Ir$_{2}$Si$_{3}$Se$_{3}$ [R$\bar{3}$] by r2SCAN+rVV10 -> mass density 7.83 g/cm3, ΔE vs. competing phases 0 meV atom⁻¹, cohesive energy 5.33 eV per atom
NdGaN$_{2}$ [I$\bar{4}$2d] by r²SCAN -> mass density 7.12 g/cm3, ΔE vs. competing phases 194 meV atom⁻¹
AlTi15O32 [I-4m2] by r²SCAN -> mass density 3.85 g/cm3, ΔE vs. competing phases 33 meV atom⁻¹, cohesive energy 6.68 eV per atom
Al$_{2}$GeSe$_{4}$ [P$\bar{3}$m1] by r2SCAN+D4 -> mass density 4.25 g/cm3, ΔE vs. competing phases 78 meV atom⁻¹
Sc8Ti31RuN40 [P4/m] by r²SCAN -> mass density 5.29 g/cm3, ΔE vs. competing phases 37 meV atom⁻¹, cohesive energy 6.61 eV per atom, density of states at the Fermi level 0.36 per eV per atom
WGa$_{31}$Sn$_{8}$Sb$_{16}$Te$_{8}$ [Cm] by r2SCAN+rVV10 -> mass density 5.61 g/cm3, ΔE vs. competing phases 89 meV atom⁻¹, cohesive energy 3.17 eV per atom
HfTi$_{2}$Mo$_{3}$C$_{6}$ [P6$_{3}$/mcm] by r²SCAN -> mass density 8.38 g/cm3, ΔE vs. competing phases 15 meV atom⁻¹, cohesive energy 7.14 eV per atom, density of states at the Fermi level 0.06 per eV per atom
Na15In(CN2)8 [Cm], no spin by r²SCAN -> mass density 2.44 g/cm3, cohesive energy 4.41 eV per atom
Zr$_{3}$Pt$_{2}$CuInSn$_{2}$ [Imm2] by r²SCAN -> mass density 9.43 g/cm3, ΔE vs. competing phases 13 meV atom⁻¹, cohesive energy 5.45 eV per atom
Zr$_{6}$In$_{3}$C$_{4}$ [P6$_{3}$/mmc] by r²SCAN -> mass density 6.94 g/cm3, ΔE vs. competing phases 23 meV atom⁻¹, cohesive energy 6.34 eV per atom, density of states at the Fermi level 0.38 per eV per atom
Cs$_{3}$K$_{3}$Ba$_{4}$Ta$_{2}$O$_{12}$ [Cm] by r2SCAN+rVV10 -> mass density 5.92 g/cm3, ΔE vs. competing phases 36 meV atom⁻¹, cohesive energy 5.27 eV per atom
SrBe$_{2}$As$_{2}$ [P$\bar{3}$m1] by r²SCAN -> mass density 4.44 g/cm3, ΔE vs. competing phases 15 meV atom⁻¹, cohesive energy 3.75 eV per atom